Calculated properties

Calculations on a surface Zr atom (bonded to 6 O, and to Cl of the adsorbate; 1.3 Å below the adsorbate-free surface's top heavy atom; one of 3 alike) beside reacted SiMe2Cl2 (split into C2H6ClSi (on O and Zr) and Cl (on Zr)) on bare m-ZrO2(-111) surface (0.75 nm⁻² coverage) with r2SCAN+rVV10 (remark: other products may be lower) yield a smallest bond length d(Zr–O) of 2.06 Å, a d_max(Zr–O) of 2.21 Å and a length of the Zr-Cl bond to the adsorbed species of 2.64 Å.